When a surface Ni atom (bonded to 4 Si, and to O of the adsorbate; 0.1 Å above the adsorbate-free surface's top heavy atom) beside intact adsorbed HCOOH on bare NiSi(010), in the setting Pnma, whose b is the shortest axis (coverage 0.89 per nm²) is calculated with r2SCAN+rVV10 (remark: the thin slab distorts; the surface is metastable, as it has a lower form), the shortest Ni-Si bond distance is 2.21 Å, the length of the longest nickel–silicon bond is 2.33 Å and the Ni–O(ads) bond length is 2.08 Å.